First-principles data

formula	space group	method	remark	volume [Å³ per atom]
Ti3Au3Zn3AlGa2	P-1	BEEF-vdW	-	16.3
Fe4Pt2Pd3	C2/m	r2SCAN meta-GGA	-	14.0
Cs4BeAsP	R3m	PBE0+SOC	-	42.2
Cd3Se2Te	Fdd2	HSE06 hybrid DFT	-	31.0
MgZn2NiO4	Cmmm	r2SCAN meta-GGA	-	9.5
HfSnGeSiO8	Imm2	SevenNet-l3i5 (machine-learned potential)	-	10.8
PdGeS4	P2/m	rev-vdW-DF2	-	18.8
YLuGe2O7	C2	DFT (PBEsol)	-	13.7
cadmium germanium nitride	I-42d	r2SCAN meta-GGA	-	13.0
Zn6S5Se	P31m	Stillinger-Weber (force field)	-	20.5
YSi	P21/m	HSE06 hybrid DFT	-	21.5
ordered Hg0.75Zn0.25Se	I-42m	DFT (PBEsol)	-	27.0
SrMg2AsP	Cmmm	TPSS	-	23.8
Fe6GaGe	Amm2	PET-OMat-S (machine-learned potential)	-	12.1
KNaPtAs2	Cmcm	vdW-DF2	-	27.3
PtPdS4	C2/m	HSE06+D3(BJ)	-	16.5
Sc2CSe	R3m	DFT-LDA	-	20.1
ordered YSn0.75Si1.25	C2	PET-OMAD-S (machine-learned potential)	-	22.4
Ca2Ge3O8	C2/m	SevenNet-l3i5 (machine-learned potential)	-	12.1
Zr2TiGeO8	Imm2	DFT (PBEsol)	-	11.3
Pd2AuZn6	P-62m	r2SCAN meta-GGA	-	14.7
In3GaS6	P1	PET-OMat-S+D3(BJ) (machine-learned potential)	-	24.8
BeCN2	I-4m2	r2SCAN meta-GGA	-	9.4
ordered In0.75Al0.125Ga0.125As0.25Sb0.75	Cm	DFT (PBEsol)	-	31.6
Na2PdZnO4	P2/m	vdW-DF	-	11.7
ordered Zr0.5Ti0.5MoGe	Pmn21	DFT (PBEsol)	-	16.3
HfNb2Te6	C2/m	r2SCAN+rVV10	-	27.7
Ni2CuAl2	R3m	EAM (force field)	doubtful: it relaxed to a cell whose proportions differ from the given one's by over 8%	13.4
In2CdGeSe4	I-42m	DFT (PBEsol)	-	25.4
TiRu2Al	P4/mmm	r2SCAN meta-GGA	-	13.9
SrIrCuO5	C2/c	MACE-MPA-0 (machine-learned potential)	-	13.2
Na4NiPtSe4	Cm	MACE-MPA-0 (machine-learned potential)	-	22.3